Calculated properties

compound & symmetry & system & method & remark & result \\
\hline
ZrCuGe2 & P4/nmm & Ag-on-Cu substitution, substituted fraction x = 1/8 & DFT (PBEsol) & - & substitutional energy 0.65 eV \\
BaTiAs2O8 & P-3 & Ge-on-As substitution, substituted fraction x = 1/6 & DFT (PBEsol) & doubtful: the cell's symmetry or starting geometry may have kept it from a lower structure & theoretical max. energy gap near E_F 2.853 eV; theoretical electronic gap between occupied and empty levels 0.000 eV \\
Sc2InAlN4 & Cmmm & Ca substituting for Sc, 1 in 8 & DFT (r2SCAN) & - & substitutional energy 3.84 eV \\
Ti8Ru3Pd & P4/mmm & neutral Ti-on-Ru antisite (site 2 of 2), 48-atom simulation cell & DFT (r2SCAN) & - & average outward movement of the atoms coordinating the defect site 0.048 Å; maximum host-atom displacement Δr_max 0.087 Å \\
Zn2VO4 & Imma & Li-on-Zn substitution (4-fold site), substituted fraction x = 1/8 & PBEsol+DMFT & - & largest screened d-shell local moment in the paramagnetic phase 0.958 μB; largest instantaneous d-electron local moment 1.592 μB \\
BaSr2Y3Ag3In3 & Imm2 & - & DFT (PBEsol) & - & heat of formation -0.30 eV atom⁻¹ \\
Sr5O4 & I4/m & W-on-Sr substitution (5-fold site), substituted fraction x = 1/20 & r2SCAN+D3(BJ) & doubtful: differences from other cells or methods may come from unequal k-meshes, smearings or other settings & largest single-site spin moment (m_max) 1.635 μB \\
TiCr2S6 & C2/m & - & PBEsol+DMFT & - & largest screened d-shell local moment in the paramagnetic phase 2.530 μB; largest instantaneous d-electron local moment 2.931 μB \\
Ca2Pt4ZnSn3 & C222 & - & DFT (LDA) & - & electronic density of states near the Fermi level (within about 0.4 eV) 0.505 states/eV per atom \\
G-phase MnAl12 & - & Fe-on-Mn substitution, substituted fraction x = 1/4 & WC & - & electronic density of states near the Fermi level (within about 0.4 eV) 0.299 states/eV per atom \\
HfTaS2Se2 & P3m1 & - & rVV10 & - & electronic density of states near the Fermi level (within about 0.4 eV) 0.372 states/eV per atom \\
Sc4In2AlN7 & Imm2 & neutral In-on-Sc antisite (site 4 of 4), 28-atom cell, chemical potentials of the pure elements & r2SCAN+D3(BJ)-ATM+SOC & - & E_f 4.79 eV \\